Calculated properties

Crystal & Symmetry & System & Method & Result & measured \\
\hline
3C-CSi & - & (001)-plane biaxial strain: +1% & non-SCC DFTB (tight binding) & lowest zone-centre optic mode frequency (negative when imaginary) 694.3 cm⁻¹ & - \\
YAl2InN4 & Pmm2 & - & PET-OMat-S+D3(BJ) (machine-learned potential) & lowest zone-centre optic mode frequency (negative when imaginary) -228.1 cm⁻¹ & - \\
tetragonal CaCdGa₂Pd & P4/nmm, No. 129 & - & MACE-MPA-0 (machine-learned potential) & lowest zone-centre optic mode frequency (negative when imaginary) 43.12 cm⁻¹ & - \\
tetragonal NiW & P4/mmm, No. 123 & - & PET-OMat-S (machine-learned potential) & lowest zone-centre optic mode frequency (negative when imaginary) 165.6 cm⁻¹ & - \\
3R-GaSe & - & - & MACE-MPA-0+D3(BJ) (machine-learned potential) & lowest zone-centre optic mode frequency (negative when imaginary) 57.88 cm⁻¹ & - \\
monoclinic InO₆Sc₃ & Pm, No. 6 & - & SevenNet-0 (machine-learned potential) & lowest zone-centre optic mode frequency (negative when imaginary) 97.33 cm⁻¹ & - \\
MgGeN2 & P3m1 & +3% uniaxial strain along [0001], other dimensions held & MACE-MPA-0 (machine-learned potential) & lowest zone-centre optic mode frequency (negative when imaginary) 149.5 cm⁻¹ & - \\
tetragonal BiGeSbSe₄ & I4̄m2, No. 119 & - & PET-OMAD-S (machine-learned potential) & lowest zone-centre optic mode frequency (negative when imaginary) -102.7 cm⁻¹ & - \\
orthorhombic Ag₂BaTe₄Zr & Cmm2, No. 35 & at a pressure of 2 GPa & DFT-PBE & lowest zone-centre optic mode frequency (negative when imaginary) 35.96 cm⁻¹ & - \\
hexagonal Al₃N₄W & P6̄m2, No. 187 & - & MACE-MPA-0 (machine-learned potential) & lowest zone-centre optic mode frequency (negative when imaginary) 42.45 cm⁻¹ & - \\
rutile (O₂Ti) & - & uniaxial strain ∥ [001]: -2.4% & DFT-r2SCAN & lowest zone-centre optic mode frequency (negative when imaginary) 106.7 cm⁻¹; average ε∞ 6.872; direction-averaged n(0) 2.621 & unstrained O2Ti (rutile, P42/mnm): electronic permittivity = 7.37 (weighted mean over directions), refractive index = 2.76 (powder) \\
trigonal Li₂N₂Th & P3̄, No. 147 & at a pressure of 3 GPa & DFT-PBEsol & lowest zone-centre optic mode frequency (negative when imaginary) 22.55 cm⁻¹; average ε∞ 7.159; direction-averaged n(0) 2.675; optical birefringence (extraordinary minus ordinary) -0.396 & - \\